methylated amorphous SiO2 with 2.8 Si-CH3/nm² and 1.4 OH/nm² (model of SiOCH), reaction Ru(tmm)(CO)3 → Ru(tmm)(CO)2* + CO (Ru(tmm)(CO)3 = tricarbonyl(trimethylenemethane)ruthenium) at a full inhibitor layer of butyltrihydroxysilane (bound by Si(nBu)(OH)3 → SiC4H11O3* + H*; 2.8 per nm²), less one molecule per cell,, 1.45 nm² cell, gas at 10 Pa by transition-state theory on optB88-vdW//r2SCAN+rVV10 (remark: not checked against measurements; from a constrained structure, not a true saddle; one patch of a glass that a learned potential made; the slab may have a lower form; with estimated vibrations) -> base-10 logarithm of the unimolecular rate constant from the adsorbed state in s⁻¹ at 250 °C -5.9